First-principles data

a-InGaZnO4 (6.9 OH/nm²), reaction OH* + HCOOH → O2CH* + H2O (surface group's replacement), in-plane supercell area of 1.16 nm² by RPBE//r²SCAN+rVV10 (remark: not checked against measurements; one patch of a glass that a learned potential made) → reaction energy (from the separated reactants to the separated products) -0.33 eV, reaction energy (from the separated reactants to the adsorbed products, before desorption) -0.21 eV, desorption energy of the gaseous product -0.12 eV
c-elemental silicon, substitutional In paired with substitutional Pt, charge 0, spin 1/2, about Cs symmetry, nucleus: Pt with 3 Si at 2.32 to 2.34 Å and 1 In at 2.63 Å, part of the defect, 2.34 Å from the atom with the most spin by DD-PBE0 on HSE06 geometries (remark: transition-metal guests' couplings missed their lab check; much of the isotropic part may be the PAW potential's error; the orbital term is left out, and may be large) → isotropic ¹⁹⁵Pt hyperfine coupling a -201 MHz
second reaction intermediate (IM2) in the aqueous-phase W–O scission of the WO3 model cluster WO2(OH)-OWO2OH by H3PO4, no further explicit waters, etchant at 1 mol/L, a path on which the metal first binds the new group; at this point: with the bond whole and a new group other than water on the metal by B3LYP-D4/C-PCM → W-O distance (bond to the leaving group) 1.923 Å
ZnSe (F-43m) with N on 6.25% of the Se sites (1.4×10²¹ cm⁻³), periodic array of neutral dopants, at the undoped r2SCAN lattice, no spin-orbit coupling by HSE06 on r²SCAN geometries (remark: this method missed its lab check) → calculated change in the band gap on doping (between the host-like band edges) -0.272 eV
disilicon dinitride oxide (Cmc21), substitutional Al on the Si site paired with substitutional Al on the Si site, defect charge 0, C1 point symmetry by DFT-r2SCAN → bond length Al-O (at the defect) 1.692 Å, net spin moment 2 μB
Si diffusion within the Σ5 symmetric tilt grain boundary with (210) boundary plane and [001] tilt axis in fcc Rh by DFT-r2SCAN (remark: this method missed its lab check) → activation energy including any defect formation (along [001]) 1.48 eV, activation energy including any defect formation (along [1-20]) 2.22 eV, activation energy in the easiest direction minus the bulk's -1.38 eV, activation energy in the easiest direction minus the bulk's, plus the segregation energy -2.29 eV
hydroxylated m-HfO2(-111) with 2.3 terminal and 2.3 bridging OH groups per nm², band of the O-H stretch of OH bonded to Hf (one mode per cell) at the reacting site after the step O-H* + O-Hf(OH)3* → (O)2Hf(OH)2* + H2O (earlier: HfCl4 binds at O-H and loses Cl as HCl, then H2O replaces the grafted group's Cl with OH, releasing HCl (three times)), in-plane cell area of 1.3 nm² by rev-vdW-DF2 (remark: not checked against measurements; the product may have lower forms) → infrared intensity (per cell, field normal to the surface) 86 km/mol
3C-SiC (F-43m), B on C's site next to a vacancy of C, 3C polytype, charge 0, spin 1/2, about Cs symmetry, nucleus: C with 4 Si at 1.87 to 1.88 Å, 1.87 Å from the atom with the most spin, mean of 2 alike by r²SCAN on HSE06 geometries (remark: in a test radical the isotropic part was over 25% off the all-electron value) → isotropic ¹³C hyperfine coupling a 21.9 MHz, axial ¹³C hyperfine coupling b (A∥ = a + 2b) 3.51 MHz
amorphous ternary oxide containing gallium and zinc in a mole ratio of 1 to 2, Zn atom (with a share of the trapped electrons; neighbours O at 2.01, 2.02, 2.10 and 2.45 Å; nearest metal Zn at 2.61 Å; 1.61 Å from the defect) at an O vacancy (charge 0; the missing O was bonded to 4 Zn; nearest metals Zn at 1.5 Å, Zn at 1.6 Å, Zn at 1.9 Å, Zn at 2.2 Å and Zn at 3.1 Å) by DFT-r2SCAN (remark: not checked against measurements; a learned potential made the glass; with the core hole its sign may differ) → initial-state Zn 1s binding-energy shift (relative to its element's mean in the defect-free film) 0.90 eV, initial-state Zn 1s binding-energy shift (relative to the same atom without the defect) 1.13 eV
amorphous ternary oxide containing indium and gallium in a mole ratio of 1 to 2, O atom (neighbours Ga at 1.92 Å (which has 4 O), In at 2.11 Å (5 O), In at 2.14 Å (6 O), Ga at 2.23 Å (6 O)), non-defective cell, melt-quench realization 2, spectrum broadened by 1 eV, photon energies calibrated using the experimental ZnO peak by r²SCAN with half a core hole (remark: not checked against measurements; a learned potential made the glass) → peak cross-section of the O K-edge absorption (1st of 3 peaks) 1.12 Mb, peak cross-section of the O K-edge absorption (2nd of 3 peaks) 1.25 Mb, peak cross-section of the O K-edge absorption (3rd of 3 peaks) 0.45 Mb
amorphous In-Ga oxide (In:Ga = 3:1), Ga atom (bonded to 4 O; to 5 O without the defect; 2.10 Å from the defect) at an O vacancy (charge +2; the missing O was bonded to 2 In and 2 Ga; nearest metals Ga at 2.0 Å, Ga at 2.1 Å, In at 2.6 Å, In at 2.7 Å and In at 3.6 Å) by HSE06 on r²SCAN geometries (remark: such values missed their lab check; a learned potential made the glass) → quadrupole coupling C_Q of ⁷¹Ga -15.3 MHz
diarsenic triselenide (C2/m), Pd in an interstitial position by DD-RSH-CAM (remark: a lower state may be missing; a further charge may be stable; this method missed its lab check) → lowest stable charge 0.00 e
S substituting for Rh at the Σ3 (112)[1-10] symmetric tilt grain boundary in CsCl-type RhAl, one solute atom per 0.87 nm² by RPBE (remark: not checked against measurements) → segregation energy from a substitutional site in bulk RhAl (negative if bound) (most stable site) -1.20 eV
low-cristobalite SiO2(101) (single-silanol coverage: 4.9 nm⁻²), band of the O-H stretch of weakly hydrogen-bonded OH bonded to Si (the higher in wavenumber of 2 such; 4 modes per cell) at the reacting site after the step O-MoOCl3* + H2O → O-MoOCl2(OH)* + HCl (earlier: MoOCl4 binds at O-H and loses Cl as HCl), in-plane cell area of 1.6 nm² by DFT-PBEsol (remark: not checked against measurements; the product may have lower forms; rough, from few k-points) → infrared intensity (per cell, summed over both in-plane directions) 1800 km/mol
formation of GeCl and SiCl4 from GeCl2 and SiCl3 via gas-phase abstraction by ωB97X-D3(BJ) → Ge-Cl distance (reacting bond in the first reactant) 2.17 Å, Ge-Cl Mayer bond order (reacting bond in the first reactant) 1.10, Hirshfeld charge on the Ge in the first reactant 0.37 e
decomposition of surface-bound CH3OH to surface-bound CH3O and H on Ir(111) with 7.8 coadsorbed CO per nm², in-plane cell area 1.03 nm² by optB88-vdW//rev-vdW-DF2 (remark: not checked against measurements; the layer rearranges into a higher form than its reference, and a lower one may exist) → reaction energy (each species adsorbed separately) 0.20 eV